First-principles data

| Crystal | Symmetry | Case | Method | Remark | Result | experiment |
|---|---|---|---|---|---|---|
| FeB-type TiSi | Pnma | (001) surface, 7.5 Å film | AM05 | - | average DOS within approximately ±0.2 eV of the Fermi level 1.053 states/eV per atom | - |
| NiPS$_3$ | C2/m, #12 | neutral vacant S site (site 2 of 2), cell size N$_{atoms}$ = 30 | rVV10 | - | net spin magnetic moment per cell 0.000 μ_B; maximum site-projected spin moment 1.165 μ_B | - |
| InAlSbAs | P3m1, #156 | - | r²SCAN+D3(BJ)-ATM | - | formation energy -0.32 eV per atom | - |
| TiRe(010) | Cmmm, #65 | 18.2 Å thick film | DFT (PBEsol) | - | electron work function 4.85 eV | - |
| zinc-blende InP | F-43m | (110) surface, 8.4 Å film | HSE06@PBE | - | calculated band gap E$_g$ 1.79 eV | bulk InP (sphalerite, F-43m): band gap 1.35 eV (at Γ) |
| TiIrO4 | Cmmm | (100) surface, 12.8 Å film | DFT (PBEsol) | - | surface formation energy 1.45 J m⁻² | - |
| ordered Ge$_{0.875}$Si$_{0.125}$ | P3m1, #156 | Mn-on-Si substitution, substitution level 1/4 | DFT (PBEsol) | - | lattice parameter a 3.999 Å; lattice parameter c 13.05 Å; mean distance between the dopant and its 4 nearest neighbours 2.406 Å; volume change per atom 0.260 % | - |
| B1 HfN(001) | - | 11.2 Å thick film | r2SCAN meta-GGA | - | average DOS within approximately ±0.2 eV of the Fermi level 0.297 states/eV per atom | - |
| cristobalite-like GeSe$_2$(110) | I-42d, #122 | 10.2 Å thick film | DFT (PBEsol) | - | average distance from each atom to its closest neighbor 2.316 Å; film thickness t from the outermost nuclear positions 10.05 Å; shortest interatomic distance 2.166 Å | - |
| ordered K$_{0.25}$Na$_{0.75}$I | Pm-3m, #221 | Se-on-I substitution (next to 6 Na), substitution level 1/16 | r2SCAN meta-GGA | - | lattice parameter a 6.625 Å; mean distance between the dopant and its 6 nearest neighbours 3.193 Å; volume change per atom -0.748 % | - |
| CdPb(11-20) | R-3m, #166 | 11.8 Å thick film | MACE-MPA-0 (machine-learned potential) | - | surface formation energy 0.31 J m⁻² | - |
| TiNb2MoSi8 | C222 | In substituting for Si (next to 1 Mo, 3 Nb, 9 Si and 1 Ti), 1 in 16 | r2SCAN meta-GGA | - | average DOS within approximately ±0.4 eV of the Fermi level 0.354 states/eV per atom | - |
| ScIn$_3$AlN$_5$ | R3m, #160 | neutral vacant N site (site 1 of 5), 30-atom supercell, referenced to the pure elements | DFT (PBEsol) | - | defect formation enthalpy ΔH$_f$ 4.23 eV | - |
| Cd$_2$HgSTe$_2$(010) | Imm2, #44 | 6.7 Å thick film | WC | - | electron affinity χ 4.20 eV | - |
| B$_4$N$_3$P(010) | Cm, #8 | 6.8 Å thick film | r2SCAN meta-GGA | - | electron affinity χ 4.25 eV | - |
| GeBiSb$_3$Te$_7$ | P3m1, #156 | neutral vacant Te site (site 6 of 7), 36-atom supercell, referenced to the pure elements | DFT (PBE) | doubtful: it includes the strain energy of another functional's geometry | defect formation enthalpy ΔH$_f$ 1.72 eV | - |
| CdHgSeTe(11-20) | P3m1, #156 | 4.6 Å thick film | r²SCAN+rVV10 | doubtful: it includes the strain energy of another functional's geometry | surface formation energy 0.25 J m⁻² | - |
| MgZn3O4 | P3m1 | In substituting for Zn (site 2 of 3), 16.7% In | HSE06 hybrid DFT | doubtful | net spin magnetic moment per cell 0.440 μ_B; maximum site-projected spin moment 0.108 μ_B | - |
| W$_4$Mo$_3$ | I4/mmm, #139 | - | EAM (force field) | - | C44 136.3 GPa; Poisson's ratio (Voigt–Reuss–Hill average) 0.293; longitudinal wave velocity of the polycrystalline aggregate 5.602 km s⁻¹; transverse wave speed c$_T$ in a polycrystalline solid 3.030 km s⁻¹; Debye temperature (elastic) 400.4 K | - |
| MnS | R-3m, #166 | neutral H interstitial defect, cell size N$_{atoms}$ = 28 | PBEsol+U | - | net spin magnetic moment per cell 1 μ_B; maximum site-projected spin moment 4.452 μ_B | - |
| SrCO3 | Pnma | (110) surface, 11.2 Å film | revPBE | - | electron affinity χ 1.97 eV | - |
| ordered Al$_{0.5}$In$_{0.5}$N(11-20) | R3m, #160 | 8.2 Å thick film | HSE06@PBE | - | VBM depth below vacuum 5.97 eV | - |
| Ga$_2$NP(11-20) | R3m, #160 | 7.1 Å thick film | optB88-vdW | - | VBM depth below vacuum 5.54 eV | - |
| LiH | Fm-3m | Pb substituting for Li, 1 in 27 | DFT (PBEsol) | - | lattice parameter a 4.071 Å; mean distance between the dopant and its 6 nearest neighbours 2.302 Å; volume change per atom 6.950 % | - |